Simulation summary

When intergranular diffusion of Cr along the Σ5 (310)[001] symmetrical tilt boundary in fcc Au is calculated with PBEsol (remark: the same calculation in r2SCAN missed its lab check), the E_m of the substitutional Cr–Au vacancy pair along [1-30] is 1.07 eV.